Calculated properties

Crystal, Symmetry, Case, Theory, Remark, Result
Y2ZrSb3, I4/mmm, -, PBEsol, -, formation energy -1.0 eV/atom
vacancy-ordered double perovskite rubidium hexabromopalladate(IV), Fm-3m, "(110) surface plane, thickness t = 3.6 Å", r2SCAN, -, electron affinity 5.3 eV
Ag2CuSbSe4, I-42m, -, HISS, doubtful, calculated smallest direct gap 0.381 eV
AgCuAl2S4, I-42m, "Ga substitutional on Al (Ga_Al), substituted fraction x = 1/8", HSE06, -, calculated widest gap near the Fermi level 2.406 eV; calculated gap between filled and empty levels 2.406 eV
Pd6AgGa2, Fmmm, -, r2SCAN, -, calculated band gap 0.0 eV
AlB2-type niobium diboride, -, "Y substitutional on Nb (Y_Nb), 6.25% Y substitution", HSE06, -, density of states within about 0.4 eV of the Fermi level 0.265 states/eV per atom
Hf3NbCN2(100) surface, I4mm, thickness t = 11.2 Å, BEEF-vdW, -, density of states within about 0.2 eV of the Fermi level 0.462 states/eV per atom
NbRu2Fe, Fm-3m, "neutral vacant Ru site (Va_Ru), 32-atom supercell, referenced to the pure elements", SCAN+rVV10, doubtful: it includes the strain energy of another functional's geometry, formation energy 2.3 eV
Hf4TiC5, I4/m, -, LDA, -, density of states within about 0.4 eV of the Fermi level 0.148 states/eV per atom
LaAu2In, P63/mmc, -, r2SCAN+D4+SOC, -, density of states within about 0.2 eV of the Fermi level 0.553 states/eV per atom
Bi3TeS3, Cm, -, N12, -, density of states within about 0.4 eV of the Fermi level 0.313 states/eV per atom
AgZn3InS5, P1, -, HSE06, -, calculated widest gap near the Fermi level 2.400 eV; calculated gap between filled and empty levels 2.400 eV